Computed values

When Li5FeTi6O16 (Pm) is calculated with r2SCAN meta-GGA, the calculated gap between filled and empty bands at the mesh's k-points, which can be wider than the band gap (0 if under 0.1 eV) is 2.04 eV. We ran r2SCAN meta-GGA on Ag2NiMo2O8 (P-1) and found that its calculated gap between filled and empty bands at the mesh's k-points, which can be wider than the band gap (0 if under 0.1 eV) is 1.93 eV. We ran PBE+U on PrNiO<sub>3</sub> perovskite (Pnma) (remark: 4f levels left out) and found that its calculated gap between filled and empty bands at the mesh's k-points, which can be wider than the band gap (0 if under 0.1 eV) is 0.00 eV. When RbZnCrF<sub>6</sub> (Imma) is calculated with PBE+U, the calculated gap between filled and empty bands at the mesh's k-points, which can be wider than the band gap (0 if under 0.1 eV) is 3.20 eV. When ErFe4As12 (#204) is calculated with DFT (PBE) (remark: 4f levels left out), the calculated gap between filled and empty bands at the mesh's k-points, which can be wider than the band gap (0 if under 0.1 eV) is 0.00 eV. When BaGd<sub>2</sub>FeSe<sub>5</sub> (I4/mcm) is calculated with PBE+U, the calculated gap between filled and empty bands at the mesh's k-points, which can be wider than the band gap (0 if under 0.1 eV) is 0.00 eV. We ran DFT (PBE) on Tm<sub>6</sub>Co<sub>2</sub>In (Immm) (remark: 4f levels left out) and found that its calculated gap between filled and empty bands at the mesh's k-points, which can be wider than the band gap (0 if under 0.1 eV) is 0.00 eV. When HgCrO<sub>3</sub> (P4/mbm) is calculated with r2SCAN meta-GGA, the calculated gap between filled and empty bands at the mesh's k-points, which can be wider than the band gap (0 if under 0.1 eV) is 0.00 eV. When Ag<sub>2</sub>FeCrF<sub>7</sub> (Imma) is calculated with PBE+U, the calculated gap between filled and empty bands at the mesh's k-points, which can be wider than the band gap (0 if under 0.1 eV) is 1.22 eV. When Ba<sub>3</sub>V<sub>3</sub>Tl<sub>2</sub> (P6<sub>3</sub>/mmc) is calculated with DFT (PBE), the calculated gap between filled and empty bands at the mesh's k-points, which can be wider than the band gap (0 if under 0.1 eV) is 0.00 eV. We ran r2SCAN meta-GGA on Ba<sub>2</sub>AuVO<sub>6</sub> (I4/mmm) and found that its calculated gap between filled and empty bands at the mesh's k-points, which can be wider than the band gap (0 if under 0.1 eV) is 0.00 eV. We ran r2SCAN meta-GGA on Mn2SbNbO6 (Cmcm) and found that its calculated gap between filled and empty bands at the mesh's k-points, which can be wider than the band gap (0 if under 0.1 eV) is 1.68 eV. We ran PBE+U on Tb<sub>8</sub>Gd<sub>4</sub>Co<sub>5</sub>Bi (Immm) (remark: 4f levels left out) and found that its calculated gap between filled and empty bands at the mesh's k-points, which can be wider than the band gap (0 if under 0.1 eV) is 0.00 eV. When TlCdVF<sub>6</sub> (P4<sub>2</sub>nm) is calculated with r2SCAN meta-GGA, the calculated gap between filled and empty bands at the mesh's k-points, which can be wider than the band gap (0 if under 0.1 eV) is 1.11 eV. When Pb<sub>4</sub>Mn<sub>2</sub>O<sub>7</sub> (Cmce) is calculated with r2SCAN meta-GGA, the calculated gap between filled and empty bands at the mesh's k-points, which can be wider than the band gap (0 if under 0.1 eV) is 0.58 eV. We ran r2SCAN meta-GGA on K<sub>2</sub>Co<sub>3</sub>TiF<sub>12</sub> (R-3m) and found that its calculated gap between filled and empty bands at the mesh's k-points, which can be wider than the band gap (0 if under 0.1 eV) is 1.02 eV. When Sr<sub>2</sub>MnGa<sub>2</sub>O<sub>6</sub> (Cmce) is calculated with PBE+U, the calculated gap between filled and empty bands at the mesh's k-points, which can be wider than the band gap (0 if under 0.1 eV) is 1.21 eV. When K<sub>2</sub>Co<sub>3</sub>PdO<sub>6</sub> (C2/m) is calculated with PBE+U, the calculated gap between filled and empty bands at the mesh's k-points, which can be wider than the band gap (0 if under 0.1 eV) is 1.19 eV. We ran PBE+U on CsVO3 (Pbcm) and found that its calculated gap between filled and empty bands at the mesh's k-points, which can be wider than the band gap (0 if under 0.1 eV) is 3.09 eV. We ran PBE+U on Na<sub>4</sub>MgMn<sub>3</sub>F<sub>12</sub> (Cmmm) and found that its calculated gap between filled and empty bands at the mesh's k-points, which can be wider than the band gap (0 if under 0.1 eV) is 2.16 eV. We ran r2SCAN meta-GGA on Mn<sub>4</sub>Ti<sub>2</sub>O<sub>9</sub>F<sub>2</sub> (C2/m) and found that its calculated gap between filled and empty bands at the mesh's k-points, which can be wider than the band gap (0 if under 0.1 eV) is 0.00 eV. We ran r2SCAN meta-GGA on Ca<sub>4</sub>Co<sub>2</sub>O<sub>7</sub> (Cmce) and found that its calculated gap between filled and empty bands at the mesh's k-points, which can be wider than the band gap (0 if under 0.1 eV) is 0.46 eV. We ran r2SCAN meta-GGA on RbFeF<sub>4</sub> (Pmmn) and found that its calculated gap between filled and empty bands at the mesh's k-points, which can be wider than the band gap (0 if under 0.1 eV) is 2.28 eV. We ran r2SCAN meta-GGA on Li<sub>3</sub>Ni<sub>4</sub>NbO<sub>8</sub> (C2/m) and found that its calculated gap between filled and empty bands at the mesh's k-points, which can be wider than the band gap (0 if under 0.1 eV) is 1.64 eV. We ran PBE+U on MnFe<sub>2</sub>O<sub>3</sub> (Cmmm) and found that its calculated gap between filled and empty bands at the mesh's k-points, which can be wider than the band gap (0 if under 0.1 eV) is 0.66 eV. When Gd<sub>2</sub>Ru<sub>5</sub>In<sub>9</sub> (I4/mmm) is calculated with PBE+U, the calculated gap between filled and empty bands at the mesh's k-points, which can be wider than the band gap (0 if under 0.1 eV) is 0.00 eV. We ran r2SCAN meta-GGA on K<sub>2</sub>NiVF<sub>8</sub> (P2/c) and found that its calculated gap between filled and empty bands at the mesh's k-points, which can be wider than the band gap (0 if under 0.1 eV) is 0.42 eV. We ran PBE+U on Eu<sub>2</sub>AgAl<sub>6</sub>Si<sub>4</sub> (R-3m) and found that its calculated gap between filled and empty bands at the mesh's k-points, which can be wider than the band gap (0 if under 0.1 eV) is 0.00 eV. We ran DFT (PBE) on Pr<sub>2</sub>CrIr<sub>5</sub>C<sub>2</sub> (P4/mbm) (remark: 4f levels left out) and found that its calculated gap between filled and empty bands at the mesh's k-points, which can be wider than the band gap (0 if under 0.1 eV) is 0.00 eV. We ran PBE+U on Na3V2SbO6 (C2/m) and found that its calculated gap between filled and empty bands at the mesh's k-points, which can be wider than the band gap (0 if under 0.1 eV) is 0.69 eV. We ran PBE+U on NaCoAs3O9 (Cc) and found that its calculated gap between filled and empty bands at the mesh's k-points, which can be wider than the band gap (0 if under 0.1 eV) is 1.71 eV. When CaMn<sub>3</sub>Ir<sub>4</sub>O<sub>12</sub> (Im-3) is calculated with r2SCAN meta-GGA, the calculated gap between filled and empty bands at the mesh's k-points, which can be wider than the band gap (0 if under 0.1 eV) is 0.00 eV.